DFT results

[HLE16] RbICl6 in R-3m: theoretical minimum direct band gap = 2.201 eV
[MS0] MnIrCoPb in F-43m, on the lattice of MnIrCoGe: DOS within ~0.2 eV of EF = 0.246 states/eV per atom, Fermi-surface average of vF = 6.712 10⁵ m/s, spin polarization ratio near the Fermi energy = 84.26 %, largest local spin magnetic moment μ_spin = 3.387 μB
[GGA-PBEsol] TiZnAl in P6_3/mmc, ε = +2% along [1-100], all other strain components zero (remark: doubtful): DOS within ~0.2 eV of EF = 0.515 states/eV per atom
[r²SCAN] B19 WIr in Pmma, +3.38% shear, axes [001] and [100]: average nearest-neighbour interatomic distance = 2.708 Å, shortest W–X distance (X in the first shell) = 2.708 Å, maximum first-shell bond length around tungsten = 2.853 Å
[HSE] WNb3C2N2 in P3m1: DOS within ~0.2 eV of EF = 0.187 states/eV per atom, arithmetic mean of the Voigt and Reuss shear moduli = 229.2 GPa, Hill Young's modulus EH = 563.0 GPa, C11 = 641.3 GPa, C12 = 210.5 GPa, C13 = 132.8 GPa
[HSE] Hg3ZnTe4 in R3m: theoretical band gap = 0.27 eV
[GGA-PBEsol] Ca4Ti3O10 in I4/mmm: formation energy = -3.19 eV atom⁻¹; vs lab value: Ca4Ti3O10 (Pbca): formation enthalpy = -5664.7 kJ/mol (298 K)
[PET-OMat-S (machine-learned potential)] In3Al2P3As2 in Cm: ΘD (elastic) = 320.1 K
[GGA-PBEsol] WAs in Pnma (remark: doubtful: two programs disagree under PBEsol): absorption index k at 589 nm = 2.785
[LDA] Pd2MnGa in Fm-3m: DOS within ~0.2 eV of EF = 0.493 states/eV per atom, Fermi-surface average of vF = 6.196 10⁵ m/s, spin polarization ratio near the Fermi energy = -22.03 %, largest local spin magnetic moment μ_spin = 3.819 μB
[MS0] BeSn2ZnTe4 in C2/m, -3% equibiaxial strain in (001), other strain components zero: theoretical band gap = 0.00 eV
[HISS] ZnGa2SnN4 in Pm: theoretical minimum direct band gap = 2.455 eV, mh* (harmonic average over directions) = 0.588 m_e
[HSE] SrCaAg2O4 in C2/m: average volume per atom = 14.6 Å³/atom
[GGA-PBEsol] DyZnAl in P-62m: formation energy = -0.44 eV atom⁻¹
[LAK] HfZr2Se6 in P-3m1: DOS within ~0.2 eV of EF = 0.218 states/eV per atom
[PET-OMAD-S (machine-learned potential)] Ba2HfO4 in I4/mmm: arithmetic mean of the Voigt and Reuss shear moduli = 59.78 GPa, Hill Young's modulus EH = 152.6 GPa, C11 = 232.5 GPa, C12 = 55.92 GPa, C13 = 65.50 GPa, C33 = 187.9 GPa